First-principles data

When a 2D sheet of MoSSe (P3m1) (1 layer) is calculated with r2SCAN+D3(BJ) (remark: doubtful), the ionization energy is 5.47 eV.